Simulation summary

Task: estimate the MGGAC result for tetragonal Sn<sub>4</sub>TaTi (No. 140).
Answer: density of states within about 0.4 eV of the Fermi level 0.581 states/eV per atom

Task: estimate the DFT-HSE06 result for Pt on the Fe site in cubic AlFe (No. 221) (dopant: Pt, 25%) (remark: doubtful: the cells may be in different spin or electronic states, so their differences needn't come from the stated change).
Answer: density of states within about 0.4 eV of the Fermi level 0.325 states/eV per atom, spin polarisation near the Fermi level -31.51 %, net spin moment of the cell 6.853 μB and largest spin moment on one atom 2.565 μB

Q: What does DFT-r2SCAN give for Pt on the Au site in hexagonal Au<sub>2</sub>Nb (No. 191) (dopant: Pt, 5.56%)?
A: The density of states within about 0.4 eV of the Fermi level is 0.321 states/eV per atom.

Q: What does DFT-r2SCAN give for a neutral missing Rb atom in tetragonal AgRbBr<sub>3</sub> (No. 87) (30-atom supercell)?
A: The density of states within about 0.4 eV of the Fermi level is 0.341 states/eV per atom.